Simulation summary

Cs2La4IrSi11 [P-6m2, #187] by r²SCAN => enthalpy of formation -0.55 eV per atom
Na2Co5O10 [P2_1/m, #11] by r²SCAN+U+rVV10 => enthalpy of formation -1.23 eV per atom
HfMoTe4 [Pmn2_1, #31] by r²SCAN+D4 => enthalpy of formation -0.54 eV per atom
Mn4Al3Sn [P4/nmm, #129] by r²SCAN => enthalpy of formation -0.09 eV per atom
Ti3Sn [Fm-3m] by r²SCAN => enthalpy of formation -0.26 eV per atom
CuZr2O5 [P2_1/c, #14] by r²SCAN+U+rVV10 => enthalpy of formation -2.99 eV per atom
Ni5Be4Zn [R-3m, #166] by r²SCAN => enthalpy of formation -0.37 eV per atom
Y2CI2 [P-3m1, #164] by rev-vdW-DF2 => enthalpy of formation -1.07 eV per atom
Zr4SiCN4 [P3m1, #156] by r²SCAN => enthalpy of formation -1.52 eV per atom
La2InAlO6 [P2_1/c, #14] by r²SCANh => enthalpy of formation -3.20 eV per atom
Cr2SnF8 [P-1, #2] by r²SCAN => enthalpy of formation -2.90 eV per atom
Ag12PbHg6Ge5S24 [P1, #1] by r²SCANh => enthalpy of formation -0.31 eV per atom
AgAl5Se4S4 [F-43m] by HSE06 => enthalpy of formation -0.91 eV per atom
BaCaAlTaO6 [F-43m, #216] by r²SCAN => enthalpy of formation -3.28 eV per atom
PbAl2Se2S2 [Cccm, #66] by HSEsol => enthalpy of formation -0.99 eV per atom
CrB-type YSi by PBEsol => enthalpy of formation -0.93 eV per atom [measured: formation enthalpy = -135 kJ/mol (298 K)]
Na2Hf2Ti2O9 [P-3c1, #165] by r²SCAN => enthalpy of formation -3.24 eV per atom
Ta2Se [P4/nmm, #129] by r²SCAN+D4 => enthalpy of formation -0.54 eV per atom
Rb7Sc15S18 [R-3, #148] by r²SCAN+rVV10 => enthalpy of formation -1.85 eV per atom
ordered Sn0.5Si0.5O2 [I4_1md, #109] by r²SCAN => enthalpy of formation -2.23 eV per atom
Y2MgZrO6 [P21/c] by r²SCANh => enthalpy of formation -3.65 eV per atom
CsKGa2O(BO3)2 [P-31c, #163] by r²SCAN => enthalpy of formation -2.31 eV per atom
K2Zn3Sb3 [P63/mcm] by r²SCAN+rVV10 => enthalpy of formation -0.23 eV per atom
PdCr2O6 [Cmmm, #65] by r²SCAN => enthalpy of formation -1.59 eV per atom
Cu2ThTi2O7 [Pnnm] by HSE06 => enthalpy of formation -2.69 eV per atom
Ni2Si3 [P6_3/mmc, #194] by r²SCAN => enthalpy of formation -0.38 eV per atom
olivine Cd2GeO4 by r²SCAN => enthalpy of formation -1.56 eV per atom
V3Mn5Si16 [C2/m] by r²SCAN => enthalpy of formation -0.28 eV per atom
Ba5Hg3O [P4/nmm, #129] by r²SCAN+rVV10 => enthalpy of formation -1.01 eV per atom
GdCu11(PO4)4 [Pm, #6] by r²SCAN => enthalpy of formation -1.46 eV per atom
Ta3VC4 [R-3m, #166] by r²SCAN => enthalpy of formation -0.62 eV per atom
CaMo2F14 [R-3] by r²SCAN+U+rVV10 => enthalpy of formation -2.83 eV per atom